Computed values

* calcium fluoride (CaF2) (space group Fm-3m, #225), magnesium in an interstitial position (Mg_i): HSE06 (remark: a lower state may be missing; the guest may have taken a host atom's site; the carriers may be the host's own; the host's gap may be too narrow; this method missed its lab check) transition level above valence band (+2/0) 8.12 eV, transition level below conduction band (+2/0) 1.32 eV
* monoclinic HfO2 (space group P21/c), Cr on Hf's site, charge 0, spin 1, about C1 symmetry, nucleus: O with 1 Cr at 2.06 Å and 3 Hf at 2.17 to 2.26 Å, 2.06 Å from the atom with the most spin: HSE06 principal ¹⁷O hyperfine value (smallest in size) 0.79 MHz, principal ¹⁷O hyperfine value (middle in size) -2.58 MHz, principal ¹⁷O hyperfine value (largest in size) 5.80 MHz, core-polarization part of the isotropic ¹⁷O hyperfine coupling -1.59 MHz
* Si(100)-2×1 surface with one NH2 and one H per dimer and all NH2 groups aligned on one side of the row, reaction N-H* + AlMe2(OiPr) → N-AlMe(OiPr)* + CH4 (first ligand exchange), 1.18 nm² cell: RPBE//r2SCAN+rVV10 (remark: r2SCAN+rVV10 missed its lab check on barriers) activation barrier (from the adsorbed state) 1.03 eV, transition-state energy (relative to the separated reactants) 0.69 eV, reverse barrier (from the adsorbed products) 1.28 eV
* clean bixbyite In2O3(111), reaction InCl3(PMe3)* + 3 H* (on O) → In vacancy holding 3 H + InCl3(PMe3)(g) at a top In atom (originally bonded to 5 O), 1.78 nm² cell: RPBE//r2SCAN+rVV10 (remark: not checked against measurements; a state may be metastable; the last uptake includes an O atom's return to its site) desorption energy of the etch product 0.52 eV